Computed values

Formula  Case  Functional  Remark  O Bader charge (core-hole state, incl. hole charge) [e]  Adsorbate's uptake of Bader electrons in response to core ionisation (overstates the charge transfer)
CH₃-terminated α-cristobalite SiO₂(101) (4.9 Si-CH₃/nm²)  O atom (in O3; bonded to O, and to C of the surface) of reacted O3 (turned into CH3O3 (with CH3 from the slab, on Si)), coverage 0.61 per nm²  r2SCAN on r2SCAN+rVV10 geometries  other products may be lower; less sure, as electrons probably drifted into a level that the hole pulls down  -0.30  0.36